crystal & system & functional & remark & oxygen K-edge XAS onset (0.25 Mb cross-section threshold) [eV] & intensity-weighted mean energy of the O K-edge absorption (528–548 eV) [eV] & position of the 1st of 2 absorption peaks at the O K edge [eV] & O K-edge XAS peak position (peak 2 of 2) [eV] \\
\hline
amorphous oxide with a metal composition of In:Ga:Zn = 3:2:1 & O atom (of a hydroxyl; neighbours Ga at 1.86 Å (which has 4 O), In at 2.19 Å (6 O); H at 0.995 Å; 1.0 Å from the defect) at interstitial H (charge +1; as a hydroxyl; nearest metals Ga at 2.5 Å, In at 2.7 Å, Zn at 2.8 Å, Ga at 3.1 Å and In at 3.1 Å), broadening = 1 eV, energy calibrated to expt. ZnO peak & LAK with a full core hole on r²SCAN geometries & such values missed their lab check; a learned potential made the glass; includes a lasting rearrangement of the glass & 533.71 & 539.39 & 537.6 & 541.2 \\